Computed values

| Formula | Case | Theory | Remark | Harmonic frequency ω [1/cm] |
|---|---|---|---|---|
| SiO₂(101) (α-cristobalite, 4.9 single silanols/nm²) | band of the bend of OH bonded to B (mixed with the symmetric B-O stretch of OH bonded to B; the 3rd highest in wavenumber of 3 such; one mode per cell) at the reacting site before the step B-O-H* + Hf(NMe2)4 → B-O-Hf(NMe2)3* + HNMe2 (earlier: BCl3 binds at O-H and loses Cl as HCl, then H2O replaces the grafted group's Cl with OH, releasing HCl (twice)), 1.6 nm² cell | DFT-PBEsol | such values missed their lab check in r2SCAN+rVV10 | 968 |